Crystal & Space group & Case & Functional & Remark & Result \\
\hline
plumboselite (Pb$_3$SeO$_5$) & - & substitutional In on the Se site (In$_{Se}$), 1/4 substitution & MS-PBEl & - & net spin magnetisation per cell 1 Bohr magnetons; largest on-site spin moment 0.282 Bohr magnetons \\
CaAg2 & Imma & neutral Ag-on-Ca antisite, 24-atom cell & optB88-vdW & - & density of states within about 0.4 eV of the Fermi energy 0.380 states/eV per atom \\
PdAsO$_4$(110) slab & I4$_1$md, No. 109 & 9.2 Å slab & HSE06 & doubtful: it includes the strain energy of another functional's geometry & surface energy γ -0.03 J/m² \\
Mg5Ag4Zn & P4/mmm & (110) surface, 9.4 Å film & r2SCAN & - & surface energy γ 0.90 J/m² \\